Crystal  Space group  Case  Functional  Remark  Result
reaction in which OH⁻, accompanied by N(CH3)4⁺, splits the Si–N bond of the silicon nitride model fragment Si(NH2)F2-N(SiH3)2 in an aqueous medium  -  3 further explicit waters, etchant at 1 mol/L, its parts already together, associative path  ωB97M-V/C-PCM//B3LYP-D4  this method missed its lab check  relative Gibbs energy of the pre-reactive complex (25 °C, separated reactants as zero) 24.9 kJ/mol; G(TS1) − G(separated reactants) for Si–O bond formation with H transfer at 25 °C 34.4 kJ/mol; relative free energy ΔG of the adduct IM1 at 25 °C (separated reactants taken as zero) -67.8 kJ/mol; relative Gibbs energy of TS2 at 25 °C (forming Si–O bond, 2 H transfers, separated reactants = 0) 8.7 kJ/mol; Gibbs free energy change from the separated reactants to the second intermediate, an adduct, at 25 °C -67.0 kJ/mol; Gibbs free energy of the third intermediate (adduct) relative to the separated reactants at 25 °C -5.7 kJ/mol
IrSi  Pnma  dissolved Al, rich limits set by the pure elements or spontaneous vacancies, ignoring other compounds  RPBE on r2SCAN geometries  the same calculation in r2SCAN missed its lab check  equilibrium E_a for Si-vacancy-assisted diffusion from the ground-state site, Ir-rich 2.86 eV; equilibrium activation energy for diffusion by the Si vacancy mechanism, relative to its most stable site (Si-rich limit) 5.38 eV
initially bare Ir(100), after adsorbing 3.4 Cl per nm²  -  reaction HCl(g) → Cl(surface) + 1/2 H2(g), 1.18 nm² cell  r2SCAN+rVV10  this method missed its lab check  integral reaction energy at this coverage, averaged from zero coverage -1.38 eV
the reaction MoH2Cp2* → MoH2(cyclo[CCHCHCHCH])(Cp)* + H* on Mo(110) precovered with 11.4 O per nm²  -  1.75 nm² cell  optB88-vdW//rev-vdW-DF2  the same calculation in rev-vdW-DF2 missed its lab check on clean surfaces' barriers; the layer has a lower arrangement that the search missed; the barrier may be far too high, as the path may not begin at the reactant's lowest pose; it binds differently on the clean surface  ΔE_TS relative to the clean surface (gas-phase reference for both) 2.22 eV
amorphous In-Ga oxide (In:Ga = 1:2)  -  O atom (bonded to 3 Ga; to 1 In and 2 Ga without the defect; 3.00 Å from the defect) at an O vacancy (charge 0; the missing O was bonded to 3 Ga; nearest metals Ga at 1.5 Å, Ga at 1.5 Å, Ga at 2.4 Å, Ga at 3.0 Å and Ga at 3.0 Å)  r2SCAN  such values missed their lab check; a learned potential made the glass  oxygen-17 quadrupolar coupling C_Q -5.40 MHz; asymmetry η_Q of the quadrupole coupling tensor 0.73
bare MgO(100) surface with no adsorbates  -  band of the rock of CH3 bonded to N (the 2nd highest in wavenumber of 3 such; one mode per cell) at the reacting site after the step SiMe3(NMe2) → SiMe3* + NMe2*, 1.4 nm² cell  HSE06-D3(BJ)  not checked against measurements; the product may have lower forms  infrared intensity per cell for polarization perpendicular to the surface 7.1 km/mol
pentatitanium trisilicide  P6_3/mcm, no. 193  Br interstitial defect, most stable site, Br next to 6 Ti  r2SCAN  -  Br vibrational energy ħω (lowest of three modes, frozen host lattice) 27 meV; ħω_2 of Br in the frozen host (ω_1 ≤ ω_2 ≤ ω_3) 28 meV; highest of the three localised-mode energies of bromine (frozen host) 28 meV
the reaction Ru(chd)(CO)2* → Ru(chd)(CO)* + CO* on Ru(10-11)  -  chd: 1,3-cyclohexadiene  harmonic transition-state theory on RPBE//rev-vdW-DF2  an adsorbate's ring lies on the surface, and has nearly left its metal; no saddle was found on the path  log10 of the reverse reaction rate per site in s⁻¹ at unit coverages and 300 °C 9.5